Simulation summary

Crystal, Space group, System, Functional, Ionization potential [eV]
Be4Mg2P3N, Cm, "(010)-oriented surface, 5.3-Å-thick slab", DFT (PBEsol), 4.91
In2GaP3, Imm2, "(100) surface, 4.0 Å film", HSE06@PBE, 5.84
ordered Ge0.5Si0.5O2, Cmmm, "(010)-oriented surface, 12.3-Å-thick slab", r2SCAN meta-GGA, 8.14
ordered Ba0.5Sr0.5Cl2, P4/mmm, "(101)-oriented surface, 12.3-Å-thick slab", DFT (PBEsol), 7.12